Simulation summary

compound & symmetry & theory & Ca 3d contribution to N(E$_F$) in states per eV per Ca atom & Y 4d contribution to N(E$_F$) in states per eV per Y atom & Te 5s contribution to N(E$_F$) in states per eV per Te atom & Te 5p contribution to N(E$_F$) in states per eV per Te atom \\
\hline
CaY$_6$Te$_8$ & Fm$\bar{3}$m & r²SCAN+rVV10 & 0.16 & 0.63 & 0.004 & 0.057 \\